Calculated properties

At the DFT (PBE) level, trigonal ordered HgS0.5Se0.5 (P3m1) (-3% biaxial strain parallel to (0001)) shows a lowest optical phonon frequency at Γ (imaginary shown as negative) of 20.06 cm-1. According to PET-MAD-S 1.6 (machine-learned potential), TaSiGe2 (R3m) has an average volume per atom of 23 Å^3/atom. At the DFT-LDA level, InAl2B3N6 (Amm2) shows a calculated energy gap of 1.9 eV. At the DFT (PBE) level, cubic YRh3C (Pm-3m) (-1.5% [111] uniaxial strain) shows an average volume per atom of 14 Å^3/atom. At the DFT (PBEsol) level, rhombohedral Li2SnWSe6 (R3) (in the Li2SnWS6 lattice) shows an average nearest-neighbor distance ⟨dNN⟩ of 2.470 Å and an avg. 1NN shell distance (Se site) of 2.536 Å. According to DFT (r2SCAN), monoclinic WTiRu2O8 (P2/m) (-1.5% [001] uniaxial strain) has an average volume per atom of 11 Å^3/atom. At the DFT (PBEsol) level, tetragonal NaNbO3 (P4/mbm) (remark: doubtful) shows an orientationally averaged effective hole mass (harmonic average) of 1.610 m_0. According to SevenNet-0 (machine-learned potential), cubic NbRu2Ti (Fm-3m) has an enthalpy of formation of -0.5 eV/atom. At the DFT (PBE) level, hexagonal WCu5 (P6_322) (P = 3 GPa) shows a density of states N(E) averaged over approximately EF ± 0.4 eV of 0.677 states/eV per atom. At the revPBE level, trigonal Cs2TlPb3I9 (P-3m1) shows a calculated energy gap of 1.5 eV. At the revPBE level, MnFePt3Ni3 (Pmm2) shows a net spin moment of 1.2 Bohr magnetons per atom. At the AM05 level, rhombohedral SrAg2ZrSn2 (R3m) (+0.8% biaxial strain parallel to (0001)) shows an average volume per atom of 25 Å^3/atom.